DFT (PBE) run on Mo4SSe7 (P3m1, No. 156), under biaxial strain of -0.5% in the (0001) plane finished: orientationally averaged effective hole mass (harmonic average) = 1.122 m_e